Computed values

* β-Ga2O3 in C2/m, P on O's site, charge +1, on the O site with 3 Ga at 1.84 to 1.94 Å: r2SCAN avg. Bader charge (2 Ga sites, 3.0 Å from defect center) 1.90 e, avg. Bader charge (4 O sites, 3.2 Å from defect center) -1.29 e, Ga Bader charge (one atom, 3.3 Å from the defect center) 1.97 e, O Bader charge (one atom, 3.4 Å from the defect center) -1.30 e, O Bader charge (one atom, 3.9 Å from the defect center) -1.30 e, O Bader charge (one atom, 4.6 Å from the defect center) -1.29 e
* loss of one H atom from adsorbed CH3CH2CH2CH3 to the Mo(110) surface, leaving CH3CH2CH2CH2* and H*: optB88-vdW//rev-vdW-DF2 (remark: the same calculation in rev-vdW-DF2 missed its lab check) reaction barrier measured from the adsorbed reactant 0.83 eV, transition-state level on the energy profile, with the gas-phase reactant as zero 0.27 eV